First-principles data

We ran r2SCAN meta-GGA on a neutral vacant W site (site 1 of 3) in Nb3W3Mo in No. 8 (28-atom supercell, elemental reference states) and found that its formation enthalpy is 3.94 eV.

We ran HSEsol on MgPt2Ga in No. 139 and found that its DOS within ~0.4 eV of E_F is 0.192 states/eV per atom.

When Ca2NiSn2 in No. 12 is calculated with r2SCAN meta-GGA, the length of lattice vector a is 11.15 Å, the length of lattice vector b is 4.547 Å and the lattice constant c is 10.99 Å.

When a neutral vacant Cu site (14-fold site) in Cu3ZnAl2 in No. 74 (24-atom supercell, elemental reference states) is calculated with r2SCAN+D3(BJ) (remark: doubtful: it includes the strain energy of another functional's geometry), the formation enthalpy is 0.47 eV.

We ran PET-OMAD-S (machine-learned potential) on ordered AgCl0.5Br0.5 in No. 122 and found that its Hill shear modulus is 3.92 GPa, its VRH Young's modulus is 11.37 GPa, its elastic constant C11 is 40.27 GPa, its elastic constant C12 is 36.14 GPa, its elastic constant C13 is 36.25 GPa and its elastic constant C33 is 40.54 GPa.

When a neutral vacant Si site in WMn2Si in No. 123 (32-atom supercell, elemental reference states) is calculated with OFR2 (remark: doubtful: it includes the strain energy of another functional's geometry), the formation enthalpy is 3.97 eV.

When KInBr3 in R3 is calculated with r2SCAN meta-GGA, the ΔE_f is -1.46 eV atom⁻¹.

When Tl5Se2I in No. 140 is calculated with r2SCAN meta-GGA, the length of lattice vector a is 8.763 Å and the lattice constant c is 13.88 Å.

We ran HSE06 hybrid DFT on the (100) LaCuAuGe2 surface in No. 119 (6.4 Å slab) and found that its DOS within ~0.2 eV of E_F is 0.413 states/eV per atom.

When antiperovskite Ca3SnO in No. 221 is calculated with HSE12, the calculated largest eigenvalue gap in the neighborhood of the Fermi level is 0.551 eV and the calculated HOMO-LUMO energy gap ΔE_HL is 0.551 eV.

We ran r2SCANh on a neutral vacant Sb site (site 1 of 2) in Al3As2Sb in No. 6 (calculated in a cell of 48 atoms) and found that its calculated HOMO-LUMO energy gap ΔE_HL is 0.810 eV, its total spin moment m_s of the cell is 1 Bohr magnetons and its largest atomic spin magnetic moment is 0.117 Bohr magnetons.

We ran DFT (PBEsol) on SrRuIrSi2 in No. 119 and found that its DOS within ~0.2 eV of E_F is 0.450 states/eV per atom, its Hill shear modulus is 80.93 GPa, its VRH Young's modulus is 195.4 GPa, its elastic constant C11 is 251.3 GPa, its elastic constant C12 is 97.50 GPa and its elastic constant C13 is 58.84 GPa.